First-principles data

According to r2SCAN on HSE06 geometries, Oᵢ-Oᵢ in A-lanthanum(III) oxide (q = -1, S = 1/2, approximately C1 symmetry) (remark: this charge is never the stable one) has a total spin-up minus spin-down population of the La atoms of -0.01 electrons and a total spin-up minus spin-down population of the O atoms of 1.01 electrons.